First-principles data

r²SCAN+rVV10 run on Hf₂CSb (R3̄m, no. 166) finished: calculated band gap = 0.00 eV
HSE06 run on SrVCoP2 (I-4m2), Cu substituting for Co, 1 in 5 finished: density of states within about 0.4 eV of the Fermi level = 0.244 states/eV per atom, spin polarisation near the Fermi level = 44.58 %, net spin moment of the cell = 13.98 μB, largest spin moment on one atom = 1.729 μB
r2SCAN run on Nb₂CrFe₃ intermetallic (R3̄m, no. 166), Cr-site Mo (Mo_Cr), substitution level 1/4 finished: density of states within about 0.4 eV of the Fermi level = 1.250 states/eV per atom
PBEsol run on barium vanadium nitride BaVN₃ (Cmcm, no. 63) finished: lattice constant a = 4.245 Å, lattice constant b = 12.57 Å, lattice constant c = 5.714 Å, density = 5.015 g/cm³, mean distance to the nearest neighbour = 1.818 Å, shortest distance between two atoms = 1.313 Å
PBEsol run on RuCuO4 (Pnc2), Ti substituting for Ru, 1 in 4 (remark: doubtful) finished: substitution energy = -4.68 eV
PBEsol run on SrLaAs₂O₈ (I4̄, no. 82), As-site Sn (Sn_As) (site 1 of 2), substitution level 1/4 finished: density of states within about 0.4 eV of the Fermi level = 0.849 states/eV per atom
HSE06 run on barium strontium sulfide Ba₂SrS₃ (Immm, no. 71) finished: calculated band gap = 3.19 eV
r2SCAN run on Nb₅Ir₄Rh intermetallic (P4/mmm, no. 123), (101) surface plane, film thickness 8.4 Å finished: surface energy = 2.85 J/m2
HSE06 run on iron silicide Fe₁₀Si (C2/m, no. 12), (100) surface plane, film thickness 5.0 Å finished: magnetic moment = 2.77 μB/atom
PET-OMat-S (machine-learned potential) run on tantalum vanadium germanide TaVGe (P4/nmm, no. 129), (100) surface plane, film thickness 7.1 Å finished: surface energy = 2.33 J/m2
PBEsol run on Al₆PAs₅ (C2, no. 5) finished: lowest optical phonon at the zone centre (negative if imaginary) = 91.91 cm⁻¹
r2SCAN run on zirconium niobium vanadium nitride ZrNb₂VN₄ (Imm2, no. 44), (100) surface plane, film thickness 4.5 Å finished: mean distance to the nearest neighbour = 2.003 Å, distance between the film's outermost nuclei = 2.977 Å, shortest distance between two atoms = 1.934 Å